Simulation summary

Within RPBE, C$_{5}$Hf$_{4}$Zr (space group I4/m) is found to have a carbon adsorption energy calculated with the RPBE functional of 2.33 eV.

Within HSE, CuMo$_{2}$O$_{8}$Tm (space group P2/c) is found to have a volumetric mass density of 6.34 g/cm3 and an E$_{compound}$ − E$_{competing}$ phases of 57 meV atom⁻¹.

GeNV$_{3}$ (space group Cmcm) was studied in GGA-PBEsol, where its formation enthalpy equals -0.84 eV/atom.

La3SiO2N3 (space group Fmm2) was studied in the study of doping limits (r2SCAN, against HSE06's band edges), where its E$_{CBM}$ − E$_{pin}$ for n-type doping equals 0.871 eV and its p-type Fermi-level pinning energy above the valence-band maximum equals 1.11 eV.

KSbS2 (space group C2/c) was studied in r²SCAN, where its V/N equals 29.8 A^3/atom.

Nb$_{4}$Re (01-15) (space group R-3m) was studied in r²SCAN, where its WF equals 4.55 eV.

Ca$_{3}$CdF$_{40}$Ti$_{8}$ (space group Cm) was studied in PBE0, where its formation enthalpy equals -3.60 eV/atom.

InLi$_{3}$O$_{3}$ (space group P-31c) was studied in r²SCAN, where its volumetric mass density equals 4.34 g/cm3, its E$_{compound}$ − E$_{competing}$ phases equals 18 meV atom⁻¹ and its cohesive energy per atom equals 4.18 eV/atom. In experiments on InLi3O3 (P-3c1), the density is 4.4 g/cm³ (single crystal, X-ray density, X-ray diffraction).

MAB phase Mn2AlB2 (space group Cmmm) was studied in r²SCAN, where its volumetric mass density equals 5.49 g/cm3, its cohesive energy per atom equals 4.88 eV/atom and its electronic DOS g(E$_{F}$) equals 0.355 per eV per atom.

Interstitial P in HoSeBr (space group Pmmn) was studied in r2SCAN+rVV10, against HSE06's band edges (remark: 4f levels left out), where its acceptor transition level relative to the valence band maximum equals 1.59 eV and its depth of the defect's deepest level from the nearer band edge equals 1.58 eV.

Within r2SCAN+U+rVV10, GeO$_{6}$Ti$_{2}$ (space group P-31m) is found to have a net magnetic moment μ of 0.00 μB per atom.

Within r²SCAN, C$_{2}$NbTi (space group I4$_{1}$/amd) is found to have a formation enthalpy of -0.85 eV/atom.

AuNb$_{2}$Ta (112) (space group Cmmm) was studied in r²SCAN, where its WF equals 4.55 eV.

Within HSE, Lu$_{3}$O$_{12}$Sb$_{5}$ (space group I-43m) is found to have a calculated electronic band gap of 4.21 eV.

Within r2SCAN+rVV10, BaTe$_{3}$Zr (101) (space group Pnma) (remark: may be polar) is found to have a surface energy σ of 0.64 J m⁻².

Within r²SCAN, the neutral Va$_\text{Mn}$ defect in orthorhombic GeMnNi (Mn-rich) is found to have a formation energy of 1.31 eV.

Ag$_{16}$Al$_{16}$SSe$_{24}$Te$_{7}$ (100) (space group C2) was studied in r²SCAN, where its surface energy σ equals 0.37 J m⁻².

Gd$_{3}$MgO (space group Pm-3m) was studied in r²SCAN, where its B$_{0}$ equals 67 GPa.

OZr$_{4}$ (2-1-13) (space group R-3) was studied in r²SCAN, where its surface energy σ equals 1.90 J m⁻².

C$_{6}$Ga$_{3}$Ti$_{4}$ (space group P6$_{3}$/mmc) was studied in r²SCAN, where its B$_{0}$ equals 205 GPa.

Within the study of a defect (r2SCAN, against HSE06's band edges, with one trapped carrier's self-interaction removed), K on Sr's site in SrO3 (space group Aea2) is found to have a defect formation energy for a midgap Fermi level, minimized over the allowed atomic chemical potentials of -0.51 eV.

AsS$_{2}$Y$_{3}$ (space group P-3m1) was studied in r²SCAN, where its B$_{0}$ equals 92 GPa.

Within r2SCAN+rVV10, Bi$_{2}$O$_{6}$W (space group Pca2$_{1}$) is found to have a volumetric mass density of 9.59 g/cm3, an E$_{compound}$ − E$_{competing}$ phases of -51 meV atom⁻¹ and a cohesive energy per atom of 5.30 eV/atom. Experimentally, Bi2O6W (Pca21) has a density of 9.5 g/cm³.

Within r2SCAN+rVV10, NbSSe (space group Pnnm) is found to have a V/N of 21.0 A^3/atom.

Within r²SCAN, Mn3Co4Si (space group I4/mmm) is found to have an elongation of the Wulff shape of 1, a Wulff shape flatness of 1.02, a weighted surface energy of the Wulff shape of 2.453 J m⁻², an E$_{f}$ of a 5 nm nanoparticle of -0.089 eV/atom and an equilibrium crystal shape (ECS) sphericity Ψ of 0.97.

LiO$_{3}$Sb (space group R3c) (no spin) was studied in r2SCAN+rVV10, where its formation enthalpy equals -1.90 eV/atom.

B$_{144}$Mg$_{16}$N$_{15}$P (space group R3m) was studied in r²SCAN, where its net magnetic moment μ equals 0.00 μB per atom.

Within HSE, CuS$_{3}$ScSn (space group Cmc2$_{1}$) is found to have a calculated electronic band gap of 1.96 eV.

Cu2HgSiSeS3 (space group Pmn21) was studied in HSE, where its calculated minimum direct band gap equals 1.50 eV and its bandgap calculated with spin–orbit coupling (SOC) equals 1.50 eV.

CoPt$_{8}$ (411) (space group I4/mmm) was studied in r²SCAN, where its WF equals 5.44 eV.

Within HISS, ilmenite-type ZnGeO3 (space group R-3) is found to have a calculated electronic band gap at the HISS level of 5.52 eV and an offset of the lowest direct gap above the band gap calculated with HISS of 0.19 eV.

Na4Ge2Te5 (space group P-1) was studied in r2SCAN+rVV10, where its formation enthalpy equals -0.70 eV/atom.